Calculated properties

According to DFT-LDA, MnP-type NiSi [Pnma] (+1.6% biaxial strain in the (001) plane, other dimensions held) has an elastic strain energy of 8.532 meV atom⁻¹ and an average in-plane normal stress (+ tensile, − compressive) of 7.121 GPa.